At the HSE06 on r2SCAN geometries level, an O atom (bonded to 2 In and 1 Ga; to 2 In and 2 Ga without the defect; 3.56 Å from the defect) at an O vacancy (charge +2; the missing O was bonded to 1 In, 2 Ga and 1 Zn; nearest metals In at 2.3 Å, Zn at 2.3 Å, Ga at 2.4 Å, Ga at 2.7 Å and Ga at 2.9 Å) in glassy InGaZnO4 (remark: such values missed their lab check; a learned potential made the glass; includes a lasting rearrangement of the glass) shows a quadrupole coupling C_Q of ¹⁷O of 4.13 MHz.